| compound | symmetry | case | theory | calculated VBM–CBM gap [eV] |
|---|---|---|---|---|
| Pb4CGe3 | P-4m2 | -1.5% biaxial strain in the (001) plane | r²SCAN | 0.00 |
| triclinic Ti2Sr2Ba2Se7S | P1 | - | HSE06 | 2.68 |